Simulation summary

single Bi adatom on the Pd(111) surface / transition-state theory on PBEsol (remark: the same calculation in r2SCAN+rVV10 missed its lab check on barriers; only a scale, as the barrier is under 3 kT) / per-path rate constant for hopping in the lowest-barrier direction at 250 °C: 1.1e+11 s⁻¹ / per-path rate constant for hopping in the lowest-barrier direction at 400 °C: 1.9e+11 s⁻¹
single B adatom on the Au(111) surface / transition-state theory on PBEsol with r2SCAN+rVV10's prefactor (remark: the same calculation in r2SCAN+rVV10 missed its lab check on barriers) / per-path rate constant for hopping in the lowest-barrier direction at 25 °C: 1.5e+10 s⁻¹ / per-path rate constant for hopping in the lowest-barrier direction at 100 °C: 6.3e+10 s⁻¹ / per-path rate constant for hopping in the lowest-barrier direction at 250 °C: 3.1e+11 s⁻¹ / per-path rate constant for hopping in the lowest-barrier direction at 400 °C: 7.7e+11 s⁻¹
single Co atom adsorbed on V(110) / transition-state theory on r2SCAN+rVV10 with PBEsol's prefactor (remark: this method missed its lab check on barriers; functionals disagree on its spin; the slab's magnetism may be an artefact) / per-path rate constant for hopping in the lowest-barrier direction at 25 °C: 3.7e+08 s⁻¹ / per-path rate constant for hopping in the lowest-barrier direction at 100 °C: 2.1e+09 s⁻¹ / per-path rate constant for hopping in the lowest-barrier direction at 250 °C: 1.6e+10 s⁻¹ / per-path rate constant for hopping in the lowest-barrier direction at 400 °C: 4.8e+10 s⁻¹
isolated Cr atom on a single MoSe2 layer / transition-state theory on PBEsol with r2SCAN+rVV10's prefactor (remark: the same calculation in r2SCAN+rVV10 missed its lab check on barriers; a closer site of lower spin may have been missed) / per-path rate constant for hopping in the lowest-barrier direction at 25 °C: 4.1e+07 s⁻¹ / per-path rate constant for hopping in the lowest-barrier direction at 100 °C: 4.1e+08 s⁻¹ / per-path rate constant for hopping in the lowest-barrier direction at 250 °C: 5.8e+09 s⁻¹ / per-path rate constant for hopping in the lowest-barrier direction at 400 °C: 2.5e+10 s⁻¹